DFT results

crystal, symmetry, case, method, result
SnSSe, -, "sheet, +0.8% biaxial strain in its plane", PET-MAD-S 1.6 (machine-learned potential), E_strained − E_unstrained 1.472 meV/atom; mean in-plane stress (σxx + σyy)/2 (negative in compression) 0.712 N/m
Cd2 Hg1 Se1 Te2, P3m1, -0.75% biaxial strain in the (0001) plane, PBEsol, E_strained − E_unstrained 0.989 meV/atom; half-trace of the in-plane stress tensor (compression negative) -0.575 GPa
Cu2 Mg1 Sn1 Te4, I-4, -0.5% uniaxial strain along [001], PBEsol, E_strained − E_unstrained 0.077 meV/atom; applied uniaxial stress (σ > 0 for tension) -0.153 GPa
Hf1 Ni3 Zr2, Amm2, +2.4% uniaxial strain along [100], PET-OMat-S (machine-learned potential), E_strained − E_unstrained 3.050 meV/atom; applied uniaxial stress (σ > 0 for tension) 2.500 GPa
Al4 Cu15, P4/mmm, "-3% biaxial strain in the (001) plane, other dimensions held", PET-MAD-S 1.6 (machine-learned potential), E_strained − E_unstrained 20.14 meV/atom; half-trace of the in-plane stress tensor (compression negative) -9.377 GPa
Mg1 O3 Si1, C2/m, +1% biaxial strain in the (001) plane, PBEsol, E_strained − E_unstrained 1.320 meV/atom; half-trace of the in-plane stress tensor (compression negative) 2.525 GPa
Hf1 O4 Zr1, -, "freestanding sheet, +2% uniaxial strain in its plane, at right angles to a shortest lattice vector", PET-MAD-S 1.6 (machine-learned potential), E_strained − E_unstrained 5.893 meV/atom; uniaxial stress (tension positive) 3.057 N/m
GaAlO3, P21, +0.75% uniaxial strain along [100], PBE, E_strained − E_unstrained 0.232 meV/atom; applied uniaxial stress (σ > 0 for tension) 0.635 GPa
Al1 Cu1 O6 Ti2, R3, +2.4% biaxial strain in the (0001) plane, rigid-ion Morse (force field), E_strained − E_unstrained 14.69 meV/atom; half-trace of the in-plane stress tensor (compression negative) 9.916 GPa
Na4TiP2O9, Cmme, "+2% uniaxial strain along [001], other dimensions held", PET-OMAD-S (machine-learned potential), E_strained − E_unstrained 1.491 meV/atom; applied uniaxial stress (σ > 0 for tension) 1.871 GPa
WMoO6, -, "sheet, +0.75% biaxial strain in its plane", LDA, E_strained − E_unstrained 1.615 meV/atom; mean in-plane stress (σxx + σyy)/2 (negative in compression) 1.894 N/m
WP2, Cmc21, +2.25% shear strain between [100] and [010], MACE-MPA-0 (machine-learned potential), E_strained − E_unstrained 2.546 meV/atom; shear stress 2.481 GPa
Sc2TiSiO7, Cm, "-3.6% biaxial strain in the (001) plane, other dimensions held", rigid-ion Morse (force field), E_strained − E_unstrained 38.34 meV/atom; half-trace of the in-plane stress tensor (compression negative) -14.99 GPa
NaLiCu2Se2, Immm, -2% biaxial strain in the (001) plane, PET-OMat-S+D3(BJ) (machine-learned potential), E_strained − E_unstrained 2.079 meV/atom; half-trace of the in-plane stress tensor (compression negative) -0.710 GPa
Ag1 Ca1 Ga1 Sb2, P3m1, +0.5% biaxial strain in the (10-10) plane, SevenNet-0 (machine-learned potential), E_strained − E_unstrained 0.163 meV/atom; half-trace of the in-plane stress tensor (compression negative) 0.189 GPa
SnSe2, -, "sheet, +1.2% uniaxial strain in its plane, at right angles to a shortest lattice vector", WC, E_strained − E_unstrained 0.997 meV/atom; uniaxial stress (tension positive) 0.712 N/m